| Compound | Symmetry | Case | Method | Remark | Result |
|---|---|---|---|---|---|
| MgAg2Cu | I4/mmm | +2.4% biaxial strain in the (110) plane | r2SCAN meta-GGA | without LO-TO splitting | highest zone-center phonon 247 cm⁻¹ |
| In$_{2}$Al$_{2}$AsSb$_{3}$ | P-4m2 | - | HSE06 hybrid DFT | without LO-TO splitting | highest zone-center phonon 336 cm⁻¹ |
| Ni$_{2}$S | Cmcm | keeping the Ni$_{2}$Se lattice | HSE06 hybrid DFT | - | density of states within about 0.2 eV of the Fermi level 0.490 states/eV per atom |
| YGaCO | P6$_{3}$mc | - | MACE-MPA-0+D3(BJ) (machine-learned potential) | - | volume 13.4 Å³ per atom |
| Ti2TaVC2 | Cm | - | DFT (PBEsol) | without LO-TO splitting | highest zone-center phonon 722 cm⁻¹ |
| Zr$_{2}$PtS$_{6}$ | P-3m1 | uniaxial strain ∥ [1-100]: +1% | LAK | - | calculated band gap 1.05 eV |
| NaCaP | F-43m | - | DFT-LDA | - | lowest optical phonon at the zone centre (negative if imaginary) 206.0 cm⁻¹ |
| LiSrAs | P6$_{3}$/mmc | - | r2SCAN meta-GGA | - | hole mass (harmonic mean over directions) 0.285 m_e; median energy of the optical transitions 3.980 eV |
| MgCaO2 | R-3m | -2.4% biaxial strain in the (0001) plane | r2SCANh | - | calculated band gap 5.81 eV |
| Sc3Os3Ge2Si | P-62m | - | DFT-LDA | - | density of states within about 0.2 eV of the Fermi level 0.257 states/eV per atom |
| InAlPSb | Pmm2 | - | r2SCAN meta-GGA | - | calculated band gap 0.61 eV |
| CsCuS | Cmcm | - | DFT-LDA | - | calculated band gap 1.63 eV |